orthorhombic PtTa (space group Cmcm), (110) slab, 10.8 Å film by r²SCAN -> calculated bandgap 0.00 eV; vs observed: bulk PtTa (phase not stated): band gap = 0 eV (a metal, no gap)
NiCu (space group I41/amd), (001) surface, 15.7 Å film by HLE17 -> net spin moment 0.08 μ_B/atom